Computed values

With r2SCAN meta-GGA, we obtain for Ba₂ScHfO₆ (Fm3̄m) an RMS Fermi velocity v_F,rms of 2.25 10⁵ m/s, an intraband plasma frequency for a-axis polarisation of 1.97 eV, an ω_p (E ∥ b) of 1.97 eV and an ω_p,c of 1.97 eV.

Calculations on MgZn₂Sb₂ (P3̄m1) with r2SCAN meta-GGA yield a formation enthalpy of -0.2 eV/atom.